WHfC (No. 157)
functional: r²SCAN
density of states within about 0.4 eV of the Fermi energy: 0.429 states/eV per atom

Ga$_{2}$V$_{2}$Nb (No. 127)
functional: GGA-PBEsol
density of states within about 0.4 eV of the Fermi energy: 0.602 states/eV per atom

AuNi$_{2}$Se$_{3}$ (No. 164)
functional: SG4
density of states within about 0.4 eV of the Fermi energy: 0.413 states/eV per atom

Hf3Zr2TaN6 (P3m1)
functional: HSE12
density of states within about 0.4 eV of the Fermi energy: 0.200 states/eV per atom

Zr$_{8}$NO$_{2}$ (No. 164)
functional: r²SCAN
density of states within about 0.4 eV of the Fermi energy: 0.711 states/eV per atom

AlB2-type ZrB$_{2}$
functional: DFT-LDA
density of states within about 0.4 eV of the Fermi energy: 0.103 states/eV per atom

Y$_{8}$SiSe$_{3}$S$_{4}$ (No. 166), I-on-Se substitution (I$_{Se}$), 1-in-6 replacement
functional: GGA-PBEsol
density of states within about 0.4 eV of the Fermi energy: 0.373 states/eV per atom

hexagonal WC (No. 187), Mg-on-W substitution (Mg$_{W}$), Mg doping level: 6.25%
functional: MN12-L
density of states within about 0.4 eV of the Fermi energy: 0.269 states/eV per atom